Computed values

At the AM05 level, NbO₈P₂Rb (No. 12) shows an energy of formation of -2.4 eV/atom. At the r2SCAN level, Co₂GeSi₂V (No. 123) shows an energy of formation of -0.2 eV/atom. At the PBEsol level, cesium rubidium lanthanum oxide (CsRbLa₂O₄) (No. 187) shows an energy of formation of -2.7 eV/atom. At the r2SCAN level, sodium iron oxide (Na₆Fe₂O₅) (No. 8) shows an energy of formation of -1.5 eV/atom. At the PBEsol level, AgCuO₈Sr₂Y₂ (No. 38) shows an energy of formation of -2.2 eV/atom. At the PBEsol level, gold copper sulfide (AuCuS) (No. 63) shows an energy of formation of -0.1 eV/atom. At the LDA level, ordered Rb₀.₅K₂.₅As (No. 156) shows an energy of formation of -0.4 eV/atom. According to LDA, zirconium tantalum silicide (ZrTaSi) (No. 139) (remark: doubtful: it includes the strain energy of another functional's geometry) has an energy of formation of -0.7 eV/atom. At the rSCAN level, strontium calcium thallium oxide (SrCa₂Tl₄O₉) (No. 155) (remark: doubtful: it includes the strain energy of another functional's geometry) shows an energy of formation of -1.6 eV/atom. At the AM05 level, the Ta-Pd compound Ta₃Pd₂ (No. 139) shows an energy of formation of -0.3 eV/atom. At the SCAN level, AlAs₃B₃N (No. 156) (remark: doubtful: it includes the strain energy of another functional's geometry) shows an energy of formation of 0.2 eV/atom. According to r²SCAN+rVV10, V8Ge (I4/mmm) has an energy of formation of -0.1 eV/atom. According to WC, Ti2PtAl3 (P63/mmc) (remark: doubtful: it includes the strain energy of another functional's geometry) has an energy of formation of -0.7 eV/atom. According to MACE-MPA-0 (machine-learned potential), iron gallium nitride (Fe₆Ga₂N) (No. 225) has an energy of formation of -0.2 eV/atom. According to MACE-MPA-0 (machine-learned potential), the Cs-In-Tl-Bi compound CsInTlBi (No. 160) has an energy of formation of -0.2 eV/atom. According to LDA, MgMn2Rh3 (P4/mmm) (remark: doubtful: it includes the strain energy of another functional's geometry) has an energy of formation of -0.1 eV/atom.